the reaction cyclo[CCCH(O)CHCHCH]* → cyclo[CCCCH(O)CHCH]* + H* on Mo(321) was studied in harmonic transition-state theory on optB88-vdW//rev-vdW-DF2 (remark: the same calculation in rev-vdW-DF2 missed its lab check on barriers), where its log10 of the forward rate constant in s⁻¹ (200 °C) equals 3.4, its log10 of the forward rate constant in s⁻¹ (300 °C) equals 5.1, its log10 of the forward rate constant in s⁻¹ (400 °C) equals 6.3 and its log10 of the backward rate constant in s⁻¹ (300 °C, per site at unit coverages) equals 4.5.
Within HSE06 (relaxed in HSE06) + transition-state theory with r²SCAN prefactors, H at an interstitial site in low-density amorphous InGaZnO4, ρ = 4.75 g cm⁻³ (model 6 (168 atoms/cell)) (remark: a learned potential made the glass; the activation energy is too high, to judge by measurements) is found to have an activation energy of the defect's diffusivity (charge +1, 100 to 400 °C) of 1.42 eV and a log10 of the diffusivity's Arrhenius prefactor in cm²/s (charge +1, 100 to 400 °C) of -1.6.
the gas-phase electron-impact dissociative ionization Fe(CO)4(OH2) + e⁻ → CO⁺ + Fe(CO)3(OH2) + 2e⁻ was studied in r²SCAN-D4//ωB97X-D3(BJ) (remark: not checked against measurements; the double hybrid and the other functionals disagree), where its thermochemical threshold energy at 0 K equals 15.15 eV.
C6H6 adsorbed on W (110), bare (surface cell area 1.13 nm²) was studied in r²SCAN+rVV10, where its molecular adsorption energy (negative if bound) equals -2.93 eV.
The etch step (*N)2Si(OH)2 + H2O(g) → (*N)Si(OH)3 + *NH (H2O breaking the Si-N back bond; once the site has reacted with 1 H2O) on amorphous Si3N4 with 4.3 NH2 and 4.3 NH per nm² (at the Si that starts bonded to O at 1.63, O at 1.66, N at 1.75 and N at 1.79 Å, whose 1.75 Å bond breaks, 1.16 nm² cell) was studied in transition-state theory on RPBE//r²SCAN+rVV10 (remark: r2SCAN+rVV10 missed its lab check on barriers; its edge-sharing tetrahedra may be unusually reactive; one patch of a glass that a learned potential made; one site of one small amorphous model; the surface is metastable, as it has a lower form), where its log10 of the rate of crossing the barrier in s⁻¹ (from the gas at 1 Torr, per free site, 25 °C) equals -28.0, its log10 of the rate of crossing the barrier in s⁻¹ (from the gas at 1 Torr, per free site, 250 °C) equals -15.5 and its log10 of the rate of crossing the barrier in s⁻¹ (from the gas at 1 Torr, per free site, 600 °C) equals -8.7.
Within DFT-LDA, perovskite SrTiO3 with 2 substitutional Sc_Ti and 1 V_O in 8 formula units (lowest-energy ordering sampled, stress-free Pm structure, pseudocubic axes labeled so that a ≤ b ≤ c) (remark: the same calculation in PBEsol on the r2SCAN+rVV10 structure missed its lab check; its symmetry isn't settled) is found to have an optical permittivity along a of 5.47, an optical permittivity along b of 5.57 and an optical permittivity along c of 5.22.
the reaction BHOC(CF3)(CHC(CF3)(O))* → BOC(CF3)(CHC(CF3)(O))* + H* on Ir(211) was studied in harmonic transition-state theory on r²SCAN+rVV10//rev-vdW-DF2 (remark: the same calculation in rev-vdW-DF2 missed its lab check on barriers), where its log10 of the forward rate constant in s⁻¹ (200 °C) equals 7.7, its log10 of the forward rate constant in s⁻¹ (300 °C) equals 8.7, its log10 of the forward rate constant in s⁻¹ (400 °C) equals 9.5 and its log10 of the backward rate constant in s⁻¹ (300 °C, per site at unit coverages) equals -3.4.
Within HISS, oxygen-vacancy–hydrogen complex near the interface of an amorphous HfO2 film on amorphous In2O3 (in the amorphous HfO2, 0.0 Å away from interface 1) (remark: one site in one model; a lower structure may be missing; the passivant doesn't stay bonded at the defect; includes a wider rearrangement of the stack; its depth differs with its charge; not checked against measurements) is found to have a binding energy (positive if bound) relative to a free H atom (Fermi level at the VBM of amorphous In2O3) of 6.52 eV, a binding energy (positive if bound) relative to a free H atom (Fermi level at mid-gap of amorphous In2O3) of 5.04 eV and a binding energy (positive if bound) relative to a free H atom (Fermi level at the CBM of amorphous In2O3) of 3.55 eV.
An unsupported 1.18-nm-thick nanosheet with (001) faces, made of NbAs (niobium monoarsenide) (I41md, No. 109) (asymmetric slab of 8 atomic layers, Nb-terminated top surface with an ordered H adlayer at 8.3 atoms/nm², T = 300 K, transport along the lower-conductance in-plane <100> direction, projected onto atomic spheres) was studied in r2SCAN meta-GGA (remark: magnetic here, unlike the bulk, perhaps spuriously; functionals differ widely on its moments), where its share of the ballistic conductance (layer 6 from the top, As) equals 2.6 %, its share of the ballistic conductance (layer 7 from the top, Nb) equals 16.5 % and its share of the ballistic conductance (layer 8 from the top, As) equals 15.6 %.
Within rev-vdW-DF2, the reaction CH2CCH* → CHCCH* + H* on Cu(111) (remark: this method missed its lab check) is found to have an activation barrier from the adsorbed reactant of 1.34 eV.
Within r2SCAN meta-GGA, Pt on Au's site at the top of the slip by 1/6[11-2] on (111) in Au (Fm-3m) (remark: not checked against measurements) is found to have a segregation energy (on the site nearest the fault plane, negative if bound) of 0.060 eV, a segregation energy (on the lowest site near the fault, negative if bound) of 0.005 eV and a change in the fault energy per 1% of sites (estimated for a dilute random solution) of 2.6 mJ/m².
Within r2SCAN meta-GGA, H at an interstitial site in amorphous In-Sn oxide (In:Sn = 9:1 at. ratio) (charge: -1, H–In bonds: 1.79 Å and 1.98 Å, nearest O to H: 2.46 Å) (remark: a learned potential made the glass; this method's wavenumbers just missed their lab check) is found to have a highest harmonic wavenumber of H of 1718 cm-1 and a Bader charge of H of -0.44 e.
Within GGA-PBEsol, polar orthorhombic (Pca21) ZrO2 with Ca on 3.12% of the cation sites and compensating vacancies on 1.56% of the O sites ((001) film at -1% biaxial strain, one quasi-random Zr31CaO63 cell, uniform polarization reversal through the tetragonal structure) (remark: not checked against measurements) is found to have a switching barrier of 32.4 meV per formula unit, an energy of the reversed state relative to the start, with the dopants left in place of 14.7 meV per formula unit and a spontaneous polarization (half the charge switched along c) of 52.2 μC/cm².
polar orthorhombic (Pca21) Hf0.5Zr0.5O2 with Ce on 9.38% of the cation sites (stress-free, one quasi-random Zr15Hf14Ce3O64 cell, uniform polarization reversal through the tetragonal structure) was studied in r²SCAN+rVV10, where its mean travel of the anions relative to the cations equals 0.548 Å and its effective charge of an anion over its travel equals -1.95 e.
Within r²SCAN+rVV10 with HSE06 band edges, As on W's site in 2H-WS2 (P63/mmc) (in the growth that favours it most, with chemical potentials relative to the elements of -0.43 eV for As and -2.74 eV for W) (remark: not checked against measurements) is found to have a formation energy with Fermi level at valence band top (charge +1) of 3.35 eV, a formation energy with Fermi level at valence band top (charge 0) of 3.28 eV, a formation energy with Fermi level at valence band top (charge -1) of 3.70 eV and a formation energy with Fermi level in mid gap of 2.91 eV.
Within r2SCAN meta-GGA, an interstitial N atom in TaC (tantalum(IV) carbide) (Fm-3m, No. 225) (energetically preferred site, N with 1 neighboring C, referenced to N2 gas) (remark: not checked against measurements) is found to have a solution energy (without zero-point energy) of 3.90 eV and a solution energy (with zero-point energy) of 3.96 eV.
octafluorocyclobutane adsorbed on TiN(111), with a full layer of O in the places of the next N, and H on one O in three (undissociated, 1.08 molecules/nm²) was studied in r²SCAN+rVV10 (remark: an idealized termination), where its deformation energy of the surface equals 0.00 eV, its deformation energy of the adsorbate equals 0.01 eV, its interaction energy of the deformed adsorbate and surface equals -0.50 eV and its nonlocal dispersion term of the adsorption energy equals -0.32 eV.
GeH4 adsorbed on buckled-dimer p(2×2) phase of the clean Si0.5Ge0.5 (100) face (surface cell area 1.22 nm²) was studied in transition-state theory on optB88-vdW//r²SCAN+rVV10 (remark: not checked against measurements; one random arrangement of the alloy), where its Arrhenius activation energy of molecular desorption (250 °C) equals 0.34 eV, its log10 of the rate constant of molecular desorption in s⁻¹ (150 °C) equals 10.7, its log10 of the rate constant of molecular desorption in s⁻¹ (250 °C) equals 11.5, its log10 of the rate constant of molecular desorption in s⁻¹ (350 °C) equals 12.0 and its log10 of the rate constant of molecular desorption in s⁻¹ (450 °C) equals 12.4.
Within r²SCAN+rVV10, polar Pca2₁ ZrO2 with cation-site Y and anion-site F fractions of 6.25% and 3.12% respectively (zero external stress, random alloy modelled by one Zr30Y2O62F2 SQS) (remark: not checked against measurements) is found to have a Hill bulk modulus of 206 GPa and a Hill shear modulus of 105 GPa.
the gas-phase silylation GeCl4 + Si2H6 → GeCl3SiH3 + SiH3Cl was studied in ωB97X-D3(BJ), where its Ge-Cl distance (reacting bond in the first reactant) equals 2.11 Å, its Ge-Cl Mayer bond order (reacting bond in the first reactant) equals 1.12, its Hirshfeld charge on the Ge in the first reactant equals 0.42 e, its Si-Si distance (reacting bond in the second reactant) equals 2.33 Å, its Si-Si Mayer bond order (reacting bond in the second reactant) equals 0.95 and its Hirshfeld charge on the Si at the reaction site in the second reactant equals 0.2 e.
Within PBE0-D3(BJ)//ωB97X-D3(BJ), the gas-phase ion-pair formation e⁻ + InMe3(PH3) → InMe3⁻ + PH3⁺ + e⁻ (remark: not checked against measurements) is found to have a thermochemical threshold energy at 0 K of 9.81 eV.
Within PBE0-D3(BJ), the gas-phase reaction Ti(C5Me5)(OMe)3 + HF → Ti(C5Me5)F(OMe)2 + MeOH (remark: not checked against measurements) is found to have a reaction enthalpy at 298 K of -46.3 kJ/mol and a reaction entropy at 298 K and 1 bar of 31 J/(mol K).
the gas-phase dissociation AlMe2(AsH3)⁺ → AlMe2 + AsH3⁺ was studied in ωB97M-V//ωB97X-D3(BJ) (remark: not checked against measurements), where its dissociation energy at 0 K equals 4.81 eV.
B on the Hf site in HfZrO4 (hafnium zirconate) (P21, No. 4) (alloy with an ordered atomic arrangement) was studied in DD-RSH-CAM (remark: this method missed its lab check), where its lowest stable charge equals -1 e.